Simulation summary

According to r²SCAN+rVV10, tetragonal CaHg2Te [P4/mmm, No. 123] has a magnetization M of 0.0 μ_B/atom.

According to r²SCAN, monoclinic Ni7Pd2B8 [C2/m, No. 12] has a magnetization M of 0.0 μ_B/atom.